DFT results

Calculations on HBr/a-SiO2 with 4.1 surface OH groups per nm² (0.69 intact molecules per nm²) with r2SCAN+rVV10 (remark: one small patch, and a learned potential made the glass; the surface is metastable, as it has a lower form) yield a deformation energy of the surface of 0.09 eV, a deformation energy of the adsorbate of 0.06 eV, an interaction energy of the deformed adsorbate and surface of -0.64 eV, a nonlocal dispersion term of the adsorption energy of -0.10 eV, a zero-point energy change on adsorption of 0.05 eV and a highest harmonic wavenumber of the adsorbate of 1809 cm-1.